DFT results

| Crystal | Symmetry | System | Theory | Remark | Result |
|---|---|---|---|---|---|
| 4H-silicon carbide | P6$_3$mc, No. 186 | B$_\text{C}$–B$_\text{C}$ pair, lowest formation energy configuration for each q | r2SCAN | not checked against measurements | relaxation volume (charge +1, Fermi level at the valence band top) 9.0 Å³; relaxation volume (charge +1, Fermi level at the conduction band bottom) 9.3 Å³; slope of the formation energy with tensile biaxial strain in the (001) plane (charge +1, Fermi level at the valence band top) -129 meV/%; slope of the formation energy with tensile strain under uniaxial stress along [100] (charge +1, Fermi level at the valence band top, minimum over orientations) -101 meV/%; slope of the formation energy with tensile strain under uniaxial stress along [100] (charge +1, Fermi level at the valence band top, maximum over orientations) 47 meV/% |
| monoclinic hafnium oxide | - | point defect Zr$_\text{i}$, most stable configuration on the diffusion path | HSE06 | a rival form or path lies close; not checked against measurements | relaxation volume (charge +4, Fermi level at the valence band top) 21.5 Å³; relaxation volume (charge +4, Fermi level at the conduction band bottom) 21.7 Å³ |